First-principles data

[r2SCAN meta-GGA] low-density amorphous structure of InGaZnO4 at 5.53 grams per cubic centimetre, O atom (neighbours Zn at 1.91 Å (which has 4 O), In at 2.04 Å (4 O), In at 2.09 Å (4 O); 1.81 Å from the defect) at an O vacancy (charge +1; the missing O was bonded to 3 In and 1 Zn; nearest metals In at 1.9 Å, Zn at 2.2 Å, In at 2.5 Å, In at 2.8 Å and In at 2.9 Å) (remark: a learned potential made the glass; this form is never the stable one in HSE06): s-channel spin population in the atom's projector augmented-wave sphere = 0.009 electrons, p spin population ρp inside the atom's PAW sphere = 0.046 electrons